Relaxed structures from a DFT study of the gas-phase ligand exchange Ti(N(CH3)2)2Cl2 + AlCl3 → Ti(N(CH3)2)Cl3 + Al(N(CH3)2)Cl2

They can include metastable forms and fragments. Learned potentials proposed many of the starting structures.

The products' complex (1 Al, 4 C, 5 Cl, 12 H, 2 N and 1 Ti atoms, singlet), relaxed in ωB97X-D3(BJ):
25
pbc="F F F"
Ti -0.943 0.779 -0.313
C 1.471 2.12 -0.776
H 2.553 2.2 -0.962
H 1.154 2.941 -0.114
H 0.961 2.225 -1.747
N 1.139 0.812 -0.159
C 1.794 0.689 1.158
H 1.503 1.524 1.813
H 1.508 -0.258 1.632
H 2.89 0.694 1.035
C -1.316 -1.334 1.625
H -0.819 -2.315 1.561
H -0.678 -0.65 2.198
H -2.274 -1.441 2.162
N -1.557 -0.814 0.287
C -2.398 -1.671 -0.541
H -2.653 -1.172 -1.485
H -3.333 -1.906 -0.006
H -1.861 -2.607 -0.77
Cl -2.363 1.834 -1.659
Cl -1.149 2.077 1.479
Al 1.602 -0.641 -1.302
Cl 1.466 -2.479 -0.274
Cl -0.131 -0.324 -2.576
Cl 3.434 -0.283 -2.267
